{"compound": "bare monoclinic-phase ZrO2 (-111) substrate", "system": "P atom (bonded to 3 H, and to Zr of the surface) of intact adsorbed PH3, adsorbate coverage of 0.75 per nm²", "method": "PBEsol ΔSCF on r²SCAN+rVV10 geometries", "remark": "not checked against measurements", "P 2p3/2 XPS peak shift in binding energy, referenced to P with 3 bonded H neighbours in PH3 vapour [eV]": -0.59}